Compound, Space group, System, Method, Remark, Solution energy (against bulk Hf and bulk Zr) [eV]
ZrB2, P6/mmm, Hf on Zr's site, r²SCAN, not checked against measurements; may not be converged with the cell's size, 0.00